DFT results

With TASK, we obtain for nitrogen substituting for oxygen near the interface of amorphous HfO2 on amorphous InGaZn4O7 (z = 2.7 Å into amorphous InGaZn4O7, with z = 0 at interface 1) (remark: one site in one model; a metastable level in HSE06; the glass itself may hold the carrier; the same calculation in HSE06 missed its lab check) a thermodynamic transition level ε(+1/0) relative to the valence band maximum of amorphous InGaZn4O7 of 0.44 eV. Calculations on Sn_Zn-H complex near the a-Al2O3/a-InGaZn4O7 interface (z = 0.3 Å into amorphous InGaZn4O7, with z = 0 at interface 1) with r2SCAN (remark: one site in one model; one charge is only metastable; the glass itself may hold the carrier; its depth differs with its charge; the same calculation in HSE06 missed its lab check) yield a thermodynamic transition level ε(+3/+2) relative to the valence band maximum of amorphous InGaZn4O7 of 1.61 eV.